Cd1 S1 (F-43m), on the lattice of CdSe by WC => theoretical band gap E_g 0.7 eV; vs experimental value: unstrained Cd1 S1 (sphalerite, F-43m): band gap 2.4 eV
Ge2 Hf1 O6 Zr1 (P4mm) by GGA-PBEsol => volume 14 Å3/atom